First-principles data

r2SCAN ΔSCF on r2SCAN+rVV10 geometries gives a C atom (bonded to 3 H and Si; one of 2 alike) of intact adsorbed SiMe2(NMe2)2 on La2O3(0001) (hexagonal phase, clean surface) (surface coverage 0.83 nm⁻²) (remark: not checked against measurements; a little less sure, as it converged slowly) a C 1s binding energy shift relative to C bonded to 3 H and one Si in gas-phase SiMe2(NMe2)2 of -1.41 eV and a final-state contribution to the C 1s binding-energy shift relative to C bonded to 3 H and Si in gas-phase SiMe2(NMe2)2 of -1.06 eV.

r2SCAN+rVV10 gives the band of the antisymmetric deformation of CH3 bonded to Si (4 modes per cell) at the reacting site after the step O-H* + SiMe3(NEt2) → O-SiMe2(NEt2)* + CH4 on amorphous SiO2 with 4.1 OH/nm² (cell covering 1.5 square nanometres) (remark: such values missed their lab check in r2SCAN+rVV10; one small patch, and a learned potential made the glass; the product may have lower forms) a harmonic wave number of the lowest-energy mode in the band of 1429 cm^-1 and a harmonic wavenumber of the highest mode in the band of 1445 cm^-1.